Simulation summary

| crystal | system | theory | remark | Pd 3d5/2 core-level binding energy (CLBE, Fermi-level reference, aligned to one measured peak) [eV] | Pd 3d5/2 BE shift from the substrate signal [eV] | Pd 3d5/2 core-level shift excluding final-state screening, relative to the same line of the substrate [eV] | final-state term of ΔEB(Pd 3d5/2) relative to the substrate peak [eV] |
|---|---|---|---|---|---|---|---|
| pristine palladium (111) substrate | surface Pd atom (bonded to 9 Pd, and to C and Mo of the adsorbate; 0.1 Å above the adsorbate-free surface's top heavy atom) beside intact adsorbed Mo(CO)6, surface coverage 0.95 nm⁻² | r2SCAN ΔSCF on r2SCAN+rVV10 geometries | its lab check passed, but had no case like this; at best metastable, as a reacted form is lower | 335.78 | 0.70 | 0.23 | 0.47 |